Simulation summary

SevenNet-l3i5+D3(BJ) (machine-learned potential) predicts that Cu2GaBTe4 (I-4) (+1% uniaxial strain along [100], other dimensions held) has an energy relative to the unstrained cell of 0.544 meV/atom and a uniaxial stress, positive in tension of 0.735 GPa.